Calculated properties

interstitial H near the interface of amorphous Al2O3 on ZnO(11-20), depth 2.3 Å in ZnO from interface 1, O-bonded (1) at charge +1, Zn-bonded (2) at charge -1 by TASK (remark: one site in one model; shallow levels aren't counted) => stable charge state for E$_F$ from E$_V$ to E$_C$ in ZnO 1 e